First-principles data

[HSE06 on r²SCAN geometries] low-density a-InGaZnO4 (ρ = 4.75 g/cm³), O atom (bonded to 1 In, 2 Ga and 1 Zn; to 1 In and 2 Ga without the defect; 2.83 Å from the defect) at interstitial H (charge -1; as H on metal; nearest metals Ga at 1.6 Å, In at 2.9 Å, Zn at 2.9 Å, In at 3.1 Å and Zn at 3.1 Å) (remark: such values missed their lab check; a learned potential made the glass; the structure isn't a minimum in HSE06; usually not the lowest form at this charge; includes a lasting rearrangement of the glass): oxygen-17 quadrupolar coupling C_Q = 3.61 MHz